Computed values

crystal  symmetry  system  theory  remark  result
CoZrSc₂  Pnma  (031) facet, NM calculation  r2SCAN  -  work function 3.6 eV
GaPt₄Fe₃  P4/mmm  -  r2SCAN  -  bulk modulus K 214 GPa
periclase (magnesium oxide)  -  -  HSE06  -  total magnetic moment per atom 0.0 μB per atom
ScSbTe₃  R3m  -  HSE06+D3  -  atomic volume 29 Å^3/atom
Ti₃MgN₄  Pm3̄m  -  HSE06  -  calculated band gap 0.0 eV
Zr₂Pa  Cmcm  -  r2SCAN+rVV10  -  total magnetic moment per atom 0.0 μB per atom
Ti8O  P-3m1  -  r2SCAN  -  atomic volume 16 Å^3/atom
rock-salt barium selenide  -  -  r2SCAN+rVV10  -  shear modulus 24 GPa; E-modulus 59 GPa
ordered InAs₀.₇₅P₀.₂₅  Pmm2  -  HSE06  -  calculated band gap 0.6 eV
Ba3Pt2Sb3  P-62m  (11-21) surface, slab: large  r2SCAN  -  OCH₃ adsorption energy (r2SCAN) -0.95 eV
MnYB  P4/nmm  -  r2SCAN+rVV10  -  E_form -0.3 eV/atom
Ir₂SrSi₂  I4/mmm  (001) facet  r2SCAN  on (001), C next to Sr, H to Si and Sr  kinetic barrier to dissociation of surface-bound CH₄ with the r2SCAN meta-GGA 1.30 eV; activation barrier E_a for dissociative adsorption of CH₄(g) calculated with the r2SCAN functional 1.166 eV; transition-state energy E_TS for dissociative adsorption of CH₄ (r²SCAN) 1.17 eV